{"compound": "aqueous cleavage of the Ti-N bond of Ti(NH2)3-NHTi(NH2)3 (a cluster model of a nitrogen-rich nitride of Ti) by HF with H3O⁺", "system": "3 further explicit waters, etchant at 1 mol/L, its parts already together, a path on which the metal first binds the new group", "method": "LC-ωPBE-D3(BJ)/SMD//B3LYP-D4", "remark": "this method missed its lab check; the metal has fewer neighbors than in many solids, so may react far more easily than its film; the metal may hold too few waters; ωB97M-V's barriers on metals are below measured ones; forms with a further bridge, which can be much lower, were left out", "Gibbs free energy barrier at 25 °C (largest rise from the reactants or any preceding minimum) [kJ/mol]": 51.8, "log10(k_Eyring/s⁻¹) per bond at 25 °C with 1 mol/L pre-associated etchant": 3.7}
{"compound": "monoclinic hafnium oxide", "system": "nearest-neighbor V_O–Mg_Hf pair, on the O site with 3 Hf neighbours at a mean 2.08 Å, net spin 0 μB at charge 0 and 1 μB at charge -1, in a metastable form at charge 0", "method": "HSE06 hybrid DFT", "remark": "the host also self-traps holes; such values missed their lab check", "emission FWHM at 0 K for hole capture in charge state -1 [eV]": 0.52}
{"compound": "bixbyite In2O3", "space_group": "Ia-3", "system": "Al on In's site next to Ga on In's site, charge +1, spin 1/2, on the In site with 6 O at a mean 2.18 Å and the In site with 6 O at a mean 2.19 Å, about C1 symmetry, nucleus: In with 6 O at 2.09 to 2.36 Å, 4.77 Å from the atom with the most spin", "method": "r2SCAN on HSE06 geometries", "NQCC of ¹¹⁵In [MHz]": -206, "atomic spin population (Voronoi partitioning) [electrons]": 0.001}
{"compound": "a-SiO₂ (4.1 OH/nm²)", "system": "band of the rock of CH2 bonded to two C (mixed with the rock of CH3 bonded to C; one mode per cell) at the reacting site before the step O-H* + O-Ru(EtCp)* → (O)2Ru* + EtCpH (earlier: Ru(EtCp)(dmpd) binds at O-H and loses dmpd as Hdmpd; dmpd = 2,4-dimethylpentadienyl), 1.5 nm² cell", "method": "r2SCAN+rVV10", "remark": "one small patch, and a learned potential made the glass", "contribution of the assigned motion to the band [%]": 49}
{"compound": "amorphous multicomponent oxide with In, Ga and Zn cations in a mole ratio of 3:1:1", "system": "O atom (bonded to 4 In at 2.18 to 2.26 Å), defect-free, quenched sample 7", "method": "r2SCAN meta-GGA", "remark": "such values missed their lab check; a learned potential made the glass; the sign means little, as η is near 1", "electric quadrupole coupling constant C_Q of the O-17 nucleus [MHz]": 2.05, "quadrupole asymmetry parameter η": 0.95}
{"compound": "wurtzite gallium nitride", "space_group": "No. 186", "system": "nearest-neighbor F_N–Al_Ga pair, charge +1, spin 1/2, about Cs symmetry, nucleus: F with 1 Al at 1.81 Å, part of the defect, 2.66 Å from the atom with the most spin", "method": "DD-PBE0 on HSE06 geometries", "remark": "this charge is never the stable one", "¹⁹F isotropic hyperfine interaction A_iso [MHz]": 1494, "¹⁹F axial hyperfine parameter (A∥ − a_iso)/2 [MHz]": 91.3, "atomic spin population (Voronoi partitioning) [electrons]": 0.132}
{"compound": "upward diffusion of subsurface nitrogen at the Si/Ti-terminated (0001) facet of Ti₅Si₃", "system": "2.1 N atoms/nm², from its most stable site up to 2.15 Å deep to that on the surface", "method": "BEEF-vdW on rescaled rev-vdW-DF2 geometries", "remark": "not checked against measurements", "overall energy barrier without zero-point correction [eV]": 2.12}
{"compound": "tungsten disilicide", "space_group": "No. 139", "system": "Sc_Si center, rich limits set by the pure elements or spontaneous vacancies, ignoring other compounds", "method": "optB86b-vdW on r2SCAN geometries", "remark": "not checked against measurements; may not be converged with the cell's size", "solution energy of Sc under W-rich conditions, relative to bulk Sc [eV]": 0.56, "solution energy of Sc under Si-rich conditions, relative to bulk Sc [eV]": 1.02}
{"compound": "iridium", "space_group": "No. 225", "system": "[11̄2] step on the (110) surface, unreconstructed, one layer high, from the vicinal (13 11 -1) surface with terraces 13.3 Å wide", "method": "r2SCAN+rVV10 on rescaled PBEsol geometries", "remark": "this method missed its lab check; not converged with the slab's thickness or the k-mesh", "step formation energy E_step per unit cell along the step [meV]": 234, "step energy per unit length [meV/Å]": 49.7}
{"compound": "isolated Sb adatom at the B-type step (triangular microfacet) on Cu(111)", "method": "transition-state theory on r2SCAN+rVV10", "remark": "this method missed its lab check on barriers", "hop-over (roll-over) step-descent rate per path at 25 °C [s⁻¹]": 1.5, "hop-over (roll-over) step-descent rate per path at 100 °C [s⁻¹]": 380, "hop-over (roll-over) step-descent rate per path at 250 °C [s⁻¹]": 200000, "hop-over (roll-over) step-descent rate per path at 400 °C [s⁻¹]": 6.5e+06}
{"compound": "HZO", "space_group": "No. 7", "system": "nearest-neighbor Hᵢ–Ta_Hf pair, net spin 0 μB at charge +2 and 1 μB at charge +1", "method": "r2SCAN meta-GGA", "remark": "one charge is never the lowest (negative U); the pair isn't bound at some charges; the host also self-traps holes; such energies were too low in their lab check", "vertical photoluminescence energy for hole capture at charge +1 [eV]": 2.92}
{"compound": "CoCp2 adsorbed on bare W(110)", "system": "coverage 0.88 per nm², intact", "method": "r2SCAN+rVV10", "remark": "partly dissociated, with a bond stretched by over 18%", "shortest bond from adsorbate H to surface W [angstrom]": 2.20, "largest Co-C bond length change upon adsorption [angstrom]": 2.448, "largest Δr(C–C) upon adsorption [angstrom]": 0.108, "largest C-H bond length change upon adsorption [angstrom]": 0.044}
{"compound": "Ti2AlN", "space_group": "P63/mmc", "system": "Y migration by the vacancy mechanism, on Al's site, paired with a vacancy of Al", "method": "PBEsol on r2SCAN geometries", "remark": "not checked against measurements", "impurity–vacancy binding energy (positive if attractive) [eV]": 0.42}
{"compound": "bilayer of boron phosphide on MoSSe (S-Mo-Se from the bottom) sliding from AbA Bc to AbA Ca stacking", "system": "sites lettered from the bottom, anions in capitals, strained to a common lattice", "method": "optB86b-vdW", "remark": "not checked against measurements", "in-plane lattice constant [angstrom]": 3.218}
{"compound": "corundum (alumina)", "system": "Cr_Al center, charge -1, spin 2, about C1 symmetry, nucleus: Al with 6 O at 1.81 to 1.99 Å, 3.2 Å from the atom with the most spin", "method": "DD-PBE0 on HSE06 geometries", "remark": "the isotropic part lacks core polarization", "isotropic ²⁷Al HFCC [MHz]": 2.67, "b(²⁷Al) = (A_∥ − A_iso)/2 [MHz]": 0.64}
{"compound": "Si(110), with one H on each top Si atom", "system": "etch step (*Si)(*SiH)2Si(CH3) + H2O(g) → (*Si)(*SiH)Si(CH3)(OH) + *SiH2 (H2O breaking the Si-Si chain bond), 1.25 nm² cell", "method": "transition-state theory on rev-vdW-DF2//r2SCAN+rVV10", "remark": "r2SCAN+rVV10 missed its lab check on barriers", "log10 of the reaction rate per free site in s⁻¹ from the gas phase at 1 Torr and 25 °C": -34.3, "log10 of the reaction rate per free site in s⁻¹ from the gas phase at 1 Torr and 250 °C": -18.8, "log10 of the reaction rate per free site in s⁻¹ from the gas phase at 1 Torr and 600 °C": -10.4, "log₁₀ of the surface reaction rate constant k (s⁻¹) from the adsorbed state at 25 °C": -28.4, "log₁₀ of the surface reaction rate constant k (s⁻¹) from the adsorbed state at 250 °C": -12.1}
{"compound": "amorphous Ta₂O₅ bearing 4.7 OH per nm², with adsorbed HBr", "system": "coverage 0.79 per nm², reacted: split into Br (on Ta) and H (on O), 1 Br-H bond opened", "method": "ωB97M-V//r2SCAN+rVV10", "remark": "not checked against measurements; one small patch, and a learned potential made the glass; the surface is metastable, as it has a lower form; other products may be lower", "adsorption energy of the reacted state relative to the gas-phase molecule (negative if exothermic) [eV]": -1.43}
{"compound": "aqueous cleavage of the Ge-Ge bond of GeH3-GeH3 (a cluster model of germanium) by water (helped by NH3)", "system": "3 further explicit waters, etchant at 1 mol/L, direct path with no adduct", "method": "r2SCAN-D4/SMD//B3LYP-D4", "remark": "this method missed its lab check; ωB97M-V's barriers for Ge and SiGe are far above those from measured etch rates", "Gibbs free energy barrier at 25 °C (largest rise from the reactants or any preceding minimum) [kJ/mol]": 119.8, "log10 k (Eyring, per bond, k in s⁻¹, 25 °C, 1 M etchant)": -8.2}
{"compound": "2H-tungsten disulfide", "space_group": "No. 194", "system": "V_S center, net spin 0 μB at charge 0 and 1 μB at charge -1", "method": "r2SCAN meta-GGA", "remark": "such values missed their lab check", "emission FWHM at 0 K for hole capture in charge state -1 [eV]": 0.09}
{"compound": "β-Si3N4(10-10) with 4.5 NH2 and 4.5 NH per nm², after adsorbing 3.0 HCl per nm²", "system": "removal of one surface atom as NH3(g), 1.32 nm² cell", "method": "r2SCAN+rVV10", "remark": "not checked against measurements; an upper bound", "minimum removal energy over the sites sampled, any ligands coming from the surface [eV]": 1.34}
{"compound": "adsorbate-free rutile-type SnO₂(110)", "system": "ordered monolayer of the phosphonic acid C11H26NO3P (R-PO(OH)2 → RPO3H* + H*, R = 11-aminoundecyl, H* on a surface anion), 4.66 molecules per nm², 2 per cell", "method": "optB88-vdW on rev-vdW-DF2 geometries", "remark": "this kind of calculation missed its lab check; sensitive to the slab's thickness; such changes were mostly too negative; not every molecule is bonded to the surface; a proton has passed between the heads, so the equation gives their average form", "ΔΦ (vacuum level shift, no band bending) [eV]": -1.75}
{"compound": "tantalum disilicide", "space_group": "No. 180", "system": "off-center B_Ta", "method": "DFT (PBEsol)", "remark": "not checked against measurements; only metastable, as the same atoms are lower as a pair", "ΔE_f relative to the most stable B site (Si-rich limit set by E_f = 0 for a native defect) [eV]": 0.60}
{"compound": "diamond-cubic germanium", "space_group": "No. 227", "system": "Mg_Ge center, at the measured lattice, charge -1, spin 1/2, about Cs symmetry, nucleus: Ge with 4 Ge at 2.45 Å, 3.88 Å from the atom with the most spin, mean of 2 alike", "method": "r2SCAN on HSE06 geometries", "remark": "not fully relaxed; probably depends on the cell's size; sensitive to the k-mesh; the isotropic part lacks core polarization", "isotropic ⁷³Ge hyperfine constant [MHz]": -3.38, "b(⁷³Ge) (hyperfine tensor with A∥ = a + 2b) [MHz]": -2.04}
{"compound": "an O vacancy near the interface of Al2O3 on GaN(0001)", "system": "1.1 Å into the amorphous Al2O3 from interface 1, the Ga face, (0001), of GaN against Al2O3, total charge +2, reaction: H in the O vacancy + H on a nearby anion → the vacancy + H2", "method": "HSE06 hybrid DFT", "remark": "one path at one site in one model; not checked against measurements", "barrier for the forward reaction [eV]": 0.64, "reverse activation energy [eV]": 0.38, "ΔE = E_final − E_initial [eV]": 0.27}
{"compound": "bulk GaF3", "space_group": "R-3c", "system": "etch reaction GaF3(s) + NMe3(g) → GaF3(NMe3)(g)", "method": "r2SCAN+rVV10", "energy of the overall reaction per atom removed [eV]": 0.89}
{"compound": "ZnSnO₃ (amorphous)", "system": "reaction Zn-O + H2 → Zn-H + H-O of one molecule with one Zn-O bond, at one 2 Å bond picked for a low transition state, with the attacked Zn bonded to 4 O, and the leaving O to 1 Zn and 2 Sn at angles of 102° and 117° to the bond", "method": "r2SCAN+rVV10", "remark": "a learned potential made the glass; other bonds change too; reducing the cations instead may be far more favourable", "ZPE correction to the TS energy (relative to the gas-phase molecule and the empty glass) [eV]": 0.10, "zero-point energy correction to the reaction energy (relative to the free gas and the empty glass) [eV]": 0.20}
{"compound": "amorphous Ga-Zn-O with Ga:Zn = 1:2", "system": "Ga atom (neighbours O at 1.82, 1.82 and 1.91 Å; H at 1.58 Å; nearest metal Zn at 2.59 Å; 1.58 Å from the defect) at an O vacancy holding one H (charge -1; as H on metal; the missing O was bonded to 1 Ga and 3 Zn; nearest metals Zn at 1.7 Å, Ga at 1.9 Å, Zn at 1.9 Å, Zn at 2.0 Å and Zn at 3.5 Å)", "method": "LAK ΔSCF on r2SCAN geometries", "remark": "not checked against measurements; a learned potential made the glass; it may ionize in a larger cell; metals trap two of the electrons, and in HSE06 such forms are almost never as stable as charge +1; without the cell's charged background, about 0.2 eV higher per unit of positive charge", "XPS chemical shift ΔE_b of the Ga 2p level relative to its mean in the defect-free film [eV]": -0.62}
{"compound": "monoclinic zirconia", "space_group": "No. 14", "system": "Ru_Zr center, charge -1, spin 1/2, about C1 symmetry", "method": "DD-PBE0 on HSE06 geometries", "summed spin population Σρ(O) [electrons]": 0.13, "summed spin population Σρ(Ru) [electrons]": 0.86, "summed spin population Σρ(Zr) [electrons]": 0.01}
{"compound": "Rh(cyclo[CCH2CH2CHCHCH2CH2CH]) adsorbed on Rh(100)", "method": "r2SCAN+rVV10//rev-vdW-DF2", "remark": "the same calculation in rev-vdW-DF2 missed its lab check", "formation energy relative to Rh(s), CH₄(g) and H₂(g) [eV]": 7.24}
{"compound": "metal-insulator-metal stack of monoclinic (010) HfO₂ with (001) TiN electrodes and an additional oxygen dose of 7.5 × 10¹⁴ atoms/cm²", "system": "Hf atom (bonded to 6 O at 2.02 to 2.19 Å; 2.0 Å from the defect's centre; 3.4 Å into the monoclinic HfO2(010) from the electrode's outer plane) at an O vacancy (4.1 Å into the monoclinic HfO2(010) from the electrode's outer plane) in a stack", "method": "LAK ΔSCF on r2SCAN geometries", "remark": "atoms' shifts narrowly missed their lab check; one small model of the interface; includes a wider rearrangement of the stack; atoms move off their sites; the defect has rebonded away from its first site; a lower structure may be missing; the oxide's binding energies are probably too high", "Hf 4f chemical shift with respect to HfF₄ vapour (solid's binding energy from the Fermi level, vapour's from the vacuum level) [eV]": -8.37}
{"compound": "an interstitial O2 molecule in amorphous Ga-Zn oxide (Ga:Zn = 1:1)", "system": "at a site beside a void where it rests at charge 0 as a triplet O2 molecule, with O bonded to Zn at 2.36 Å, and O bonded to no metal", "method": "HSE06 (relaxed in HSE06)", "remark": "a learned potential made the glass; not checked against measurements, and a related check on crystals missed; one site in one model", "effective correlation energy U_eff [eV]": 0.26}
{"compound": "ZnSe (F-43m) with In on 1.56% of the Zn sites (3.4×10²⁰ cm⁻³)", "system": "periodic array of neutral dopants, at the undoped r2SCAN lattice, no spin-orbit coupling", "method": "LAK on r2SCAN geometries", "remark": "not checked against measurements; its carriers are neither clearly free nor bound", "percentage contribution of indium to the conduction band minimum (CBM) [%]": 8.4, "conduction band edge spin splitting (minority minus majority) [eV]": 0.069}